{"compound": "the aqueous cleavage of the Si-O bond of Si(OSiH3)(OH)F-OSiH3 (a cluster model of SiO2) by HF with HCl", "system": "3 further explicit waters, etchant at 1 mol/L, its parts already together, associative path", "method": "ωB97M-V/SMD//B3LYP-D4", "remark": "this method missed its lab check", "relative electronic energy of the product complex (separated reactants set to zero) [kJ/mol]": -61.3}
{"compound": "splitting of surface-bound SiH3N(CH3)2 into adsorbed SiH2N(CH3)2 and one hydrogen adatom on the silicon-terminated (112) face of tetragonal MoSi2 precovered with 6.5 bromine atoms per square nanometer", "system": "supercell area of 1.24 nm²", "method": "harmonic transition-state theory on optB88-vdW//rev-vdW-DF2", "remark": "the same calculation in rev-vdW-DF2 missed its lab check on clean surfaces' barriers; the surface itself rearranges; the layer rearranges into a higher form than its reference, and a lower one may exist; the layer has a lower arrangement that the search missed; may be too fast, as any rise to the separated fragments isn't counted", "base-10 logarithm of the forward reaction rate constant in s⁻¹ at 200 °C": 3.8, "base-10 logarithm of the forward reaction rate constant in s⁻¹ at 300 °C": 5.6, "base-10 logarithm of the forward reaction rate constant in s⁻¹ at 400 °C": 6.9}
{"compound": "indium gallium oxide (amorphous, 1 In per 5 Ga)", "system": "O atom (bonded to 3 Ga at 1.88 to 1.95 Å) (the higher in coupling of 2 such), quenched structure 8, no defects", "method": "r²SCAN", "remark": "such values missed their lab check; a learned potential made the glass", "¹⁷O quadrupole coupling C_Q (eQV_zz/h) [MHz]": 5.70, "asymmetry η_Q of the quadrupole coupling tensor": 0.38}
{"compound": "2×2 Ga adatom structure of clean GaN(000-1)", "system": "reaction NH2N(CH3)2(g) → NH2* + N(CH3)2* (dissociative adsorption; NH2 goes to the N rest atom and N(CH3)2 to the Ga adatom) at an adatom and the nearest rest atom (bare Ga and bare N), 1.05 nm² supercell", "method": "r2SCAN+rVV10", "d(N–N) at the TS (bond formed) [Å]": 2.17, "TS distance between the N and Ga atoms that become bonded [Å]": 1.93, "TS bond length of the N–N bond that is cleaved [Å]": 2.13, "lower limit of the transition-state imaginary frequency [cm-1]": 472}
{"compound": "In-Ga-Zn oxide (amorphous, 1:4:1 metal atomic ratio)", "system": "O atom (bonded to 3 In and 1 Ga; 3.10 Å from the defect) at an O vacancy holding two H (charge 0; as two H on metals; the missing O was bonded to 1 In, 1 Ga and 2 Zn; nearest metals Zn at 1.9 Å, Zn at 2.0 Å, In at 2.2 Å, Ga at 2.3 Å and Ga at 3.6 Å)", "method": "r²SCAN", "remark": "not checked against measurements; a learned potential made the glass; includes a lasting rearrangement of the glass; with the core hole its sign may differ", "initial-state O 1s core-level binding energy shift relative to the O average in the defect-free film [eV]": 0.06, "change in the atom's initial-state O 1s binding energy on introducing the defect [eV]": 0.12}
{"compound": "the gas-phase oxidative addition IrH(PF3)3 + Si2H6 → IrH(SiH3)2(PF3)3", "method": "transition-state theory with Eckart tunneling on ωB97M-V//ωB97X-D3(BJ)", "remark": "this method missed its lab check on rates; overstated, as the saddle lies below the reactants; may be far slower at low pressure", "log10 of the bimolecular rate constant in cm³/(molecule·s) at 100 °C (high-pressure limit)": -14.8, "log10 of the bimolecular rate constant in cm³/(molecule·s) at 200 °C (high-pressure limit)": -14.9, "log10 of the bimolecular rate constant in cm³/(molecule·s) at 300 °C (high-pressure limit)": -15.0, "log10 of the bimolecular rate constant in cm³/(molecule·s) at 400 °C (high-pressure limit)": -15.0}
{"compound": "adlayer of CH3 on Al/Cu-terminated θ-CuAl2(101)", "system": "supercell area of 1.41 nm²", "method": "rev-vdW-DF2", "remark": "not checked against measurements; the surface itself rearranges; at best metastable in rev-vdW-DF2; may be far too high, as forms that rebuild the surface were set aside", "mean adsorption energy per adsorbate at 10.7 per nm² (negative values mean binding) [eV]": -1.67}
{"compound": "monoclinic HfO2", "space_group": "P21/c", "system": "In on Hf's site next to In on Hf's site, charge 0", "method": "r²SCAN", "remark": "such values missed their lab check", "initial-state O 1s core-level binding-energy shift relative to the perfect crystal (single atom 3.1 Å from the defect center, lower value of the 2 inequivalent sites at that distance) [eV]": -0.29, "initial-state O 1s core-level binding energy shift relative to the pristine crystal for an atom 3.1 Å from the defect center (higher value of 2 inequivalent site types at that distance) [eV]": 0.20, "initial-state O 1s core-level binding-energy shift relative to the perfect crystal (single atom 3.2 Å from the defect center, lower value of the 2 inequivalent sites at that distance) [eV]": 0.07, "initial-state O 1s core-level binding energy shift relative to the pristine crystal for an atom 3.2 Å from the defect center (higher value of 2 inequivalent site types at that distance) [eV]": 2.56, "initial-state O 1s core-level binding energy shift relative to the pristine crystal for an atom 3.8 Å from the defect center [eV]": -0.01, "initial-state O 1s core-level binding energy shift relative to the pristine crystal for an atom 3.9 Å from the defect center [eV]": 0.04}